Calculated properties

rhombohedral LaAlO3 [R-3c], (10-11) surface, ending in half a plane of LaO over O | r2SCAN | out-of-plane displacement of outer lanthanum atoms (positive away from the slab centre) 0.06 Å | out-of-plane displacement of outer oxygen atoms (positive away from the slab centre) -0.21 Å
Y<sub>4</sub>CN [Imma], (110) slab, Y<sub>4</sub>CN termination above Y<sub>4</sub>CN | r2SCAN | out-of-plane displacement of outer yttrium atoms (positive away from the slab centre) -0.06 Å | out-of-plane displacement of outer nitrogen atoms (positive away from the slab centre) -0.20 Å | out-of-plane displacement of outer carbon atoms (positive away from the slab centre) -0.15 Å
C<sub>3</sub>H<sub>6</sub>KO<sub>7</sub>P [P2<sub>1</sub>2<sub>1</sub>2<sub>1</sub>], (100) slab, KHO (out of KHO<sub>2</sub>) termination above HO, HO (out of HC<sub>2</sub>O), a half layer of O, P, 2 C (out of HC<sub>2</sub>O), O, H, O (out of KHO<sub>2</sub>) and H<sub>2</sub>C | r2SCAN+rVV10 | out-of-plane displacement of outer oxygen atoms (positive away from the slab centre) -0.07 Å | out-of-plane displacement of outer potassium atoms (positive away from the slab centre) -0.09 Å | out-of-plane displacement of outer hydrogen atoms (positive away from the slab centre) -0.03 Å
Ga<sub>2</sub>Sc [Imma], (001) slab, 2 Ga termination above Sc | r2SCAN | out-of-plane displacement of outer gallium atoms (positive away from the slab centre) -0.04 Å
antifluorite dirhodium phosphide, (110) slab, Rh<sub>2</sub>P termination above Rh<sub>2</sub>P | r2SCAN | out-of-plane displacement of outer rhodium atoms (positive away from the slab centre) -0.06 Å | out-of-plane displacement of outer phosphorus atoms (positive away from the slab centre) -0.06 Å
A15 IrV<sub>3</sub>, (111) slab, a half layer of Ir termination above 3 V | r2SCAN | out-of-plane displacement of outer iridium atoms (positive away from the slab centre) -0.23 Å
RhLaAsN [P4/nmm], (102) slab, a half layer of N termination above Rh | r2SCAN | out-of-plane displacement of outer nitrogen atoms (positive away from the slab centre) -0.62 Å
SnHgSe [Cmme], (010) slab, a half layer of Hg termination above SnSe | r2SCAN+rVV10 | out-of-plane displacement of outer mercury atoms (positive away from the slab centre) -0.10 Å
IrTiGe [Pnma], (101) slab, Ge termination above Ti | r2SCAN | out-of-plane displacement of outer germanium atoms (positive away from the slab centre) 0.15 Å
Cu3Si [I4/mmm], (101) surface, ending in half a plane of Cu over Cu, Cu and Si | r2SCAN | out-of-plane displacement of outer copper atoms (positive away from the slab centre) -0.58 Å
Sn<sub>3</sub>Pu [Pm-3m], (111) slab, Sn3Pu termination above Sn3Pu | r2SCAN | out-of-plane displacement of outer tin atoms (positive away from the slab centre) 0.07 Å | out-of-plane displacement of outer plutonium atoms (positive away from the slab centre) -0.13 Å
BiBa<sub>2</sub>SbO<sub>6</sub> [R-3], (11-20) slab, a half layer of O termination above O | r2SCAN | out-of-plane displacement of outer oxygen atoms (positive away from the slab centre) -0.49 Å
phi-Al<sub>10</sub>Mn<sub>3</sub>, (10-10) slab, 2 Al termination above 2 Al and Mn | r2SCAN | out-of-plane displacement of outer aluminum atoms (positive away from the slab centre) -0.04 Å
Gd2Si2O7 [Pnma], (100) surface, ending in 2 O over Si | r2SCAN | out-of-plane displacement of outer oxygen atoms (positive away from the slab centre) -0.13 Å
niobium(III) oxide [C2/c], (001) slab, Nb termination above 3 O | r2SCAN | out-of-plane displacement of outer niobium atoms (positive away from the slab centre) -0.43 Å
rubidium tetrachloromanganate(II) [I4/mmm], (001) slab, Cl termination above Rb | r2SCAN+U+rVV10 | out-of-plane displacement of outer chlorine atoms (positive away from the slab centre) -0.01 Å
AlMg<sub>2</sub>AgS<sub>4</sub> [I-42m], (001) slab, a half layer of Mg termination above 2 S | r2SCAN | out-of-plane displacement of outer magnesium atoms (positive away from the slab centre) -1.92 Å
zircon lutetium orthovanadate, (101) slab, Lu termination above 2 O | r2SCAN | out-of-plane displacement of outer lutetium atoms (positive away from the slab centre) -0.38 Å
BaMg2Ag4 [I4/mmm], (100) surface, ending in 2 Ag over BaMg2 | r2SCAN | out-of-plane displacement of outer silver atoms (positive away from the slab centre) -0.15 Å
rhombohedral FeF3 [R-3c], (10-14) surface, ending in F over FeF | r2SCAN+U | out-of-plane displacement of outer fluorine atoms (positive away from the slab centre) 0.43 Å
MnZnSiO<sub>4</sub> [Cmcm], (001) slab, a half layer of Mn termination above O | r2SCAN+U | out-of-plane displacement of outer manganese atoms (positive away from the slab centre) -0.19 Å
L12 Pd<sub>3</sub>Ti, (110) slab, a half layer of Pd termination above TiPd | r2SCAN | out-of-plane displacement of outer palladium atoms (positive away from the slab centre) -0.11 Å
V<sub>3</sub>AsTe<sub>3</sub> [P6<sub>3</sub>/m], (11-20) slab, Te termination above Te, VTe and V | r2SCAN | out-of-plane displacement of outer tellurium atoms (positive away from the slab centre) -0.22 Å
In<sub>2</sub>Te<sub>2</sub>S [Imm2], (010) slab, InTe termination above S | r2SCAN+rVV10 | out-of-plane displacement of outer tellurium atoms (positive away from the slab centre) 0.83 Å | out-of-plane displacement of outer indium atoms (positive away from the slab centre) -0.33 Å
CeCoGa [C2/m], (20-1) surface, ending in Ce over Ga | r2SCAN | out-of-plane displacement of outer cerium atoms (positive away from the slab centre) -0.06 Å
BaMnAsF [P4/nmm], (101) surface, ending in As over MnF | r2SCAN | out-of-plane displacement of outer arsenic atoms (positive away from the slab centre) -0.11 Å
Zr<sub>4</sub>N<sub>5</sub> [C2/m], (101) slab, Zr termination above Zr and 5 N | r2SCAN | out-of-plane displacement of outer zirconium atoms (positive away from the slab centre) -0.18 Å
Au<sub>2</sub>BaSbAs [P2<sub>1</sub>/m], (001) slab, a half layer of Au termination above Sb | r2SCAN+rVV10 | out-of-plane displacement of outer gold atoms (positive away from the slab centre) -0.68 Å
In<sub>4</sub>Ni<sub>4</sub>Ca<sub>3</sub> [I-43m], (100) slab, 2 In termination above 2 Ni | r2SCAN | out-of-plane displacement of outer indium atoms (positive away from the slab centre) 0.09 Å
Ni<sub>3</sub>Ca<sub>2</sub>O<sub>8</sub> [C2/m], (110) slab, O termination above O and Ca | r2SCAN+U | out-of-plane displacement of outer oxygen atoms (positive away from the slab centre) -0.22 Å
bismuth oxytelluride [I4/mmm], (001) slab, a half layer of Te termination above Bi | r2SCAN | out-of-plane displacement of outer tellurium atoms (positive away from the slab centre) -0.18 Å
lithium tetrafluoroantimonate [P2<sub>1</sub>3], (110) slab, F termination above Li | r2SCAN | out-of-plane displacement of outer fluorine atoms (positive away from the slab centre) 0.41 Å